vacuum-separated HfO<sub>2</sub> (100) slab containing 6 cation planes and constructed from the non-centrosymmetric orthorhombic structure (space group Pca2_1), c is the polar axis, 1×2 in-plane supercell, bare, 1 Si on Hf sites per 51 Å² cell, in the film's middle layers
functional: r2SCAN+rVV10
remark: not checked against measurements; includes the doped film's leaving its phase
mean change on doping in the bond vectors of cation layer 1, counted from the surface, mean of both faces: 0.39 Å
mean change on doping in the bond vectors of cation layer 2, counted from the surface, mean of both faces: 0.58 Å
mean change on doping in the bond vectors of cation layer 3, counted from the surface, mean of both faces: 0.70 Å

F dopant at the O site of amorphous In-Ga-O with cation ratio In:Ga = 1:2, mean of the values at the individual sites
functional: HISS
remark: a learned potential made the glass; not checked against measurements; a lower hop is often missed; one hop doesn't show how mobile it is; the sites that gave a value needn't be typical
lowest single-hop migration barrier of F, charge +1: 1.79 eV